First-principles data

We ran scalar-relativistic MP2 on the P–As pair (neutral atoms, isolated) (lowest electronic state found, head-on collision, by centre-of-mass energy) (remark: not checked against measurements) and found that its distance of closest approach (at 1000 eV) is 0.499 Å and its distance of closest approach (at 3000 eV) is 0.3287 Å.
We ran scalar-relativistic CCSD(T) on the S–Ge pair (neutral atoms, isolated) (lowest electronic state found, head-on collision, by centre-of-mass energy) (remark: not checked against measurements) and found that its distance of closest approach (at 1 eV) is 1.542 Å, its distance of closest approach (at 3 eV) is 1.497 Å, its distance of closest approach (at 10 eV) is 1.385 Å, its distance of closest approach (at 30 eV) is 1.207 Å, its distance of closest approach (at 100 eV) is 0.943 Å and its distance of closest approach (at 300 eV) is 0.710 Å.
When the Co–Y pair (neutral atoms, isolated) (lowest electronic state found, head-on collision, by centre-of-mass energy) is calculated with scalar-relativistic MP2 (remark: not checked against measurements), the distance of closest approach (at 100 eV) is 0.991 Å, the distance of closest approach (at 300 eV) is 0.795 Å, the distance of closest approach (at 1000 eV) is 0.592 Å and the distance of closest approach (at 3000 eV) is 0.4112 Å.
We ran scalar-relativistic PBE0 on the Ni–Rh pair (neutral atoms, isolated) (lowest electronic state found, head-on collision, by centre-of-mass energy) (remark: not checked against measurements) and found that its distance of closest approach (at 1 eV) is 1.711 Å, its distance of closest approach (at 3 eV) is 1.626 Å, its distance of closest approach (at 10 eV) is 1.467 Å, its distance of closest approach (at 30 eV) is 1.270 Å, its distance of closest approach (at 100 eV) is 1.030 Å and its distance of closest approach (at 300 eV) is 0.812 Å.
We ran scalar-relativistic r2SCAN on the Al–S pair (neutral atoms, isolated) (lowest electronic state found, head-on collision, by centre-of-mass energy) (remark: not checked against measurements) and found that its distance of closest approach (at 1000 eV) is 0.4034 Å and its distance of closest approach (at 3000 eV) is 0.2437 Å.
When the In–Tl pair (neutral atoms, isolated) (lowest electronic state found, head-on collision, by centre-of-mass energy) is calculated with scalar-relativistic r2SCAN (remark: not checked against measurements; lacks spin-orbit coupling, which matters here), the distance of closest approach (at 1 eV) is 2.167 Å, the distance of closest approach (at 3 eV) is 2.031 Å, the distance of closest approach (at 10 eV) is 1.807 Å, the distance of closest approach (at 30 eV) is 1.563 Å and the distance of closest approach (at 100 eV) is 1.285 Å.
When an isolated pair of neutral Na and Mg atoms (lowest electronic state found, head-on collision, by centre-of-mass energy) is calculated with scalar-relativistic CCSD(T) (remark: not checked against measurements), the distance of closest approach (at 1000 eV) is 0.3365 Å and the distance of closest approach (at 3000 eV) is 0.2038 Å.
We ran scalar-relativistic LDA on the Nb–Au pair (neutral atoms, isolated) (lowest electronic state found, head-on collision, by centre-of-mass energy) (remark: not checked against measurements) and found that its distance of closest approach (at 1 eV) is 1.871 Å, its distance of closest approach (at 3 eV) is 1.801 Å, its distance of closest approach (at 10 eV) is 1.648 Å, its distance of closest approach (at 30 eV) is 1.447 Å, its distance of closest approach (at 100 eV) is 1.194 Å and its distance of closest approach (at 300 eV) is 0.964 Å.
When the K–Ba pair (neutral atoms, isolated) (lowest electronic state found, head-on collision, by centre-of-mass energy) is calculated with scalar-relativistic PBE0 (remark: not checked against measurements), the distance of closest approach (at 1 eV) is 2.843 Å, the distance of closest approach (at 3 eV) is 2.357 Å, the distance of closest approach (at 10 eV) is 1.922 Å, the distance of closest approach (at 30 eV) is 1.551 Å, the distance of closest approach (at 100 eV) is 1.180 Å and the distance of closest approach (at 300 eV) is 0.877 Å.
When the Cl–Ir pair (neutral atoms, isolated) (lowest electronic state found, head-on collision, by centre-of-mass energy) is calculated with scalar-relativistic MP2 (remark: not checked against measurements), the distance of closest approach (at 300 eV) is 0.833 Å, the distance of closest approach (at 1000 eV) is 0.599 Å and the distance of closest approach (at 3000 eV) is 0.423 Å.
We ran scalar-relativistic ωB97M-V on the Ar–Te pair (neutral atoms, isolated) (lowest electronic state found, head-on collision, by centre-of-mass energy) (remark: not checked against measurements) and found that its distance of closest approach (at 1000 eV) is 0.598 Å and its distance of closest approach (at 3000 eV) is 0.4031 Å.
When an isolated pair of neutral Ni and Au atoms (lowest electronic state found, head-on collision, by centre-of-mass energy) is calculated with scalar-relativistic MP2 (remark: not checked against measurements), the distance of closest approach (at 1 eV) is 1.814 Å, the distance of closest approach (at 3 eV) is 1.733 Å, the distance of closest approach (at 10 eV) is 1.572 Å, the distance of closest approach (at 30 eV) is 1.362 Å and the distance of closest approach (at 100 eV) is 1.108 Å.
When the Ca–Os pair (neutral atoms, isolated) (lowest electronic state found, head-on collision, by centre-of-mass energy) is calculated with scalar-relativistic LDA (remark: not checked against measurements; lacks spin-orbit coupling, which matters here), the distance of closest approach (at 1 eV) is 1.670 Å, the distance of closest approach (at 3 eV) is 1.599 Å, the distance of closest approach (at 10 eV) is 1.462 Å, the distance of closest approach (at 30 eV) is 1.287 Å and the distance of closest approach (at 100 eV) is 1.055 Å.
When the B–Cu pair (neutral atoms, isolated) (lowest electronic state found, head-on collision, by centre-of-mass energy) is calculated with scalar-relativistic PBE0 (remark: not checked against measurements), the distance of closest approach (at 1 eV) is 1.389 Å, the distance of closest approach (at 3 eV) is 1.297 Å, the distance of closest approach (at 10 eV) is 1.119 Å, the distance of closest approach (at 30 eV) is 0.908 Å, the distance of closest approach (at 100 eV) is 0.687 Å and the distance of closest approach (at 300 eV) is 0.508 Å.
When an isolated pair of neutral P and K atoms (lowest electronic state found, head-on collision, by centre-of-mass energy) is calculated with scalar-relativistic Hartree-Fock (remark: not checked against measurements), the distance of closest approach (at 1000 eV) is 0.4384 Å and the distance of closest approach (at 3000 eV) is 0.2765 Å.
When the Cd–W pair (neutral atoms, isolated) (lowest electronic state found, head-on collision, by centre-of-mass energy) is calculated with scalar-relativistic LDA (remark: not checked against measurements), the distance of closest approach (at 300 eV) is 0.969 Å, the distance of closest approach (at 1000 eV) is 0.733 Å and the distance of closest approach (at 3000 eV) is 0.540 Å.
We ran scalar-relativistic r2SCAN on the Ge–Se pair (neutral atoms, isolated) (lowest electronic state found, head-on collision, by centre-of-mass energy) (remark: not checked against measurements) and found that its distance of closest approach (at 1 eV) is 1.638 Å, its distance of closest approach (at 3 eV) is 1.588 Å, its distance of closest approach (at 10 eV) is 1.467 Å, its distance of closest approach (at 30 eV) is 1.283 Å, its distance of closest approach (at 100 eV) is 1.029 Å and its distance of closest approach (at 300 eV) is 0.808 Å.
When the Fe–Ag pair (neutral atoms, isolated) (lowest electronic state found, head-on collision, by centre-of-mass energy) is calculated with scalar-relativistic Hartree-Fock (remark: not checked against measurements), the distance of closest approach (at 1000 eV) is 0.606 Å and the distance of closest approach (at 3000 eV) is 0.4301 Å.
When an isolated pair of neutral Cl and Rb atoms (lowest electronic state found, head-on collision, by centre-of-mass energy) is calculated with scalar-relativistic MP2 (remark: not checked against measurements), the distance of closest approach (at 1000 eV) is 0.534 Å.
When an isolated pair of neutral Sc and Mo atoms (lowest electronic state found, head-on collision, by centre-of-mass energy) is calculated with scalar-relativistic ωB97M-V (remark: not checked against measurements), the distance of closest approach (at 1000 eV) is 0.575 Å and the distance of closest approach (at 3000 eV) is 0.3949 Å.
When the H–Pd pair (neutral atoms, isolated) (lowest electronic state found, head-on collision, by centre-of-mass energy) is calculated with scalar-relativistic MP2 (remark: not checked against measurements), the distance of closest approach (at 1 eV) is 1.085 Å, the distance of closest approach (at 3 eV) is 1.013 Å, the distance of closest approach (at 10 eV) is 0.872 Å, the distance of closest approach (at 30 eV) is 0.702 Å, the distance of closest approach (at 100 eV) is 0.508 Å and the distance of closest approach (at 300 eV) is 0.3448 Å.
When an isolated pair of neutral Li and B atoms (lowest electronic state found, head-on collision, by centre-of-mass energy) is calculated with scalar-relativistic LDA (remark: not checked against measurements), the distance of closest approach (at 1 eV) is 1.347 Å, the distance of closest approach (at 3 eV) is 1.197 Å, the distance of closest approach (at 10 eV) is 0.913 Å, the distance of closest approach (at 30 eV) is 0.629 Å, the distance of closest approach (at 100 eV) is 0.4097 Å and the distance of closest approach (at 300 eV) is 0.2518 Å.
We ran scalar-relativistic r2SCAN on the Zn–Ta pair (neutral atoms, isolated) (lowest electronic state found, head-on collision, by centre-of-mass energy) (remark: not checked against measurements) and found that its distance of closest approach (at 300 eV) is 0.868 Å, its distance of closest approach (at 1000 eV) is 0.653 Å and its distance of closest approach (at 3000 eV) is 0.4784 Å.
We ran scalar-relativistic r2SCAN on an isolated pair of neutral O and Lu atoms (lowest electronic state found, head-on collision, by centre-of-mass energy) (remark: not checked against measurements) and found that its distance of closest approach (at 1 eV) is 1.336 Å, its distance of closest approach (at 3 eV) is 1.300 Å, its distance of closest approach (at 10 eV) is 1.207 Å, its distance of closest approach (at 30 eV) is 1.058 Å, its distance of closest approach (at 100 eV) is 0.856 Å and its distance of closest approach (at 300 eV) is 0.669 Å.